DFT results

1. Si2(CN2)N2 (space group #36): the Bethe-Salpeter equation for an X-ray absorption spectrum (on r²SCAN's bands) X-ray absorption cross section at the first maximum of the carbon K edge from the Bethe–Salpeter equation 13.9 Mb